Q: What does optB88-vdW give for monoclinic Cu<sub>2</sub>HfS<sub>3</sub> in No. 11 (remark: doubtful: the result may owe much to the strain of another method's geometry)?
A: The theoretical minimum direct band gap is 0.636 eV.

Task: estimate the r²SCAN50+SOC result for rhombohedral MgLu<sub>2</sub>SiO<sub>6</sub> in No. 148.
Answer: theoretical minimum direct band gap 10.51 eV

Q: What does PBEsol+U give for Ga3VO7 in R3m (+1% biaxial strain in the (11-20) plane)?
A: The theoretical minimum direct band gap is 3.509 eV.

Q: What does HISS give for LiInSSe in I212121 (+3% uniaxial strain along [100])?
A: The theoretical minimum direct band gap is 3.300 eV.

Task: estimate the HSE06 result for rhombohedral ordered Hg<sub>0.2</sub>Cd<sub>0.8</sub>Se in No. 160.
Answer: theoretical minimum direct band gap 0.969 eV

Task: estimate the MGGAC result for chalcopyrite ZnSiP<sub>2</sub> in No. 122 (+2% (100) biaxial strain).
Answer: theoretical minimum direct band gap 2.051 eV
Experimentally, unstrained ZnSiP2 (I-42d) has a smallest direct gap of 2.96 eV (300 K, electroreflectance).

Task: estimate the HSE06 result for tetragonal AgZn<sub>2</sub>AlTe<sub>4</sub> in No. 121.
Answer: theoretical minimum direct band gap 1.984 eV, hole effective mass (harmonic mean over directions) 0.312 mₑ, Hill-averaged shear modulus G<sub>H</sub> 21.06 GPa, polycrystalline Young's modulus (Hill) 54.93 GPa, single-crystal elastic constant C11 65.16 GPa and single-crystal elastic constant C12 36.74 GPa

Q: What does r²SCAN+D3(BJ) give for orthorhombic Mg<sub>2</sub>OS in No. 59 (-0.8% (001) biaxial strain)?
A: The theoretical minimum direct band gap is 3.890 eV.

Q: What does HSE06 give for zinc-blende BeS (+3% (001) biaxial strain)?
A: The theoretical minimum direct band gap is 6.488 eV.

Task: estimate the PBE0-1/3 result for tetragonal ordered Hg<sub>0.2</sub>Zn<sub>0.8</sub>S<sub>0.2</sub>Te<sub>0.8</sub> in No. 82.
Answer: theoretical minimum direct band gap 2.940 eV, Hill-averaged shear modulus G<sub>H</sub> 24.60 GPa, polycrystalline Young's modulus (Hill) 63.85 GPa, single-crystal elastic constant C11 80.03 GPa, single-crystal elastic constant C12 35.53 GPa and single-crystal elastic constant C13 41.96 GPa

Task: estimate the BEEF-vdW result for CaPbHf2O6 in Imm2.
Answer: theoretical minimum direct band gap 3.611 eV

Task: estimate the LDA result for orthorhombic GaAlNP in No. 26 (external pressure of 3 GPa).
Answer: theoretical minimum direct band gap 0.331 eV

Task: estimate the r²SCAN+rVV10 result for Pb4SSe2Te in R3m.
Answer: theoretical minimum direct band gap 0.695 eV

Q: What does HSE06 give for In3Al2AsSb4 in R3m?
A: The theoretical minimum direct band gap is 0.344 eV.

Task: estimate the HSE03 result for rhombohedral GeSc<sub>2</sub>Se<sub>4</sub> in No. 160.
Answer: theoretical minimum direct band gap 1.213 eV

Q: What does r2SCAN give for AlCl3 in R-3 (at 3 GPa)?
A: The theoretical minimum direct band gap is 6.164 eV.